Computed values

Formula; Symmetry; Functional; Result
orthorhombic Au2Sb; Cmcm; DFT-r2SCAN; "interband ε2 at 0.5 eV 131; interband ε2 at 0.75 eV 85; interband ε2 at 1 eV 54; interband ε2 at 1.25 eV 42; interband ε2 at 1.5 eV 36; interband ε2 at 2 eV 20"
La2NiRhBi4; P-4m2; r2SCAN+rVV10; "interband ε2 at 3 eV 9.3; interband ε2 at 5 eV 9.3"
orthorhombic Ta2VSb; Ama2; DFT-r2SCAN; "interband ε2 at 0.5 eV 80; interband ε2 at 0.75 eV 51; interband ε2 at 1 eV 36; interband ε2 at 1.25 eV 34; interband ε2 at 1.5 eV 34; interband ε2 at 2 eV 30"
orthorhombic Sr3Au4Sb4; Immm; r2SCAN+rVV10; "interband ε2 at 3 eV 11; interband ε2 at 5 eV 7.1"
trigonal AcPdPt2Ga2; P-3m1; DFT-r2SCAN; "interband ε2 at 3 eV 7.9; interband ε2 at 5 eV 6.5"
hexagonal Sc6FeIn2; P-62m; DFT-r2SCAN; "interband ε2 at 0.5 eV 42; interband ε2 at 0.75 eV 46; interband ε2 at 1 eV 35; interband ε2 at 1.25 eV 19; interband ε2 at 1.5 eV 19; interband ε2 at 2 eV 13"
RhIr2Si2; P-3m1; DFT-r2SCAN; "interband ε2 at 0.5 eV 25; interband ε2 at 0.75 eV 21; interband ε2 at 1 eV 16; interband ε2 at 1.25 eV 14; interband ε2 at 1.5 eV 14; interband ε2 at 2 eV 17"
Pd2CuZn; Fm-3m; DFT-r2SCAN; "interband ε2 at 0.5 eV 17; interband ε2 at 0.75 eV 23; interband ε2 at 1 eV 28; interband ε2 at 1.25 eV 30; interband ε2 at 1.5 eV 24; interband ε2 at 2 eV 17"
tetragonal Co4Ir; I4/m; DFT-r2SCAN; "interband ε2 at 3 eV 19; interband ε2 at 5 eV 6.0"
hexagonal Ba2RhCu; P63/mmc; r2SCAN+rVV10; "interband ε2 at 3 eV 7.4; interband ε2 at 5 eV 3.1"
BiInSn2Te4; I-4m2; r2SCAN+rVV10; "interband ε2 at 0.5 eV 92; interband ε2 at 0.75 eV 66; interband ε2 at 1 eV 54; interband ε2 at 1.25 eV 52; interband ε2 at 1.5 eV 45; interband ε2 at 2 eV 31"
hexagonal YCd2; P6/mmm; DFT-r2SCAN; "interband ε2 at 3 eV 11; interband ε2 at 5 eV 8.9"